- interstitial O at the IrAl(110)/Ta-terminated WC-type TaN(0001) interface, one solute atom per 1.14 nm², with TaN strained -0.4% and -4.2% to fit a 9:16 surface-cell match at 5.9° rotation: DFT-PBEsol (remark: the same calculation in r2SCAN missed its lab check; an idealized interface, with no sites tried inside the TaN; the conductor would break within itself first) Rice-Wang change in the work of separation per solute atom (negative if embrittling) (solute on the IrAl fracture surface) -0.10 eV
- tetragonal MoSi2(110)/bcc Ta(110) coincidence interface with Cu substituting for Mo, interfacial solute density of one atom per 1.06 nm², 3:7 surface cells in coincidence at 24.7°, tantalum layer strained by 1.4% and -3.1%: RPBE (remark: the same calculation in r2SCAN missed its lab check; an idealized interface, with no sites tried inside the Ta; the conductor would break within itself first) Rice-Wang change in the work of separation per solute atom (negative if embrittling) (solute on the Ta fracture surface) -0.36 eV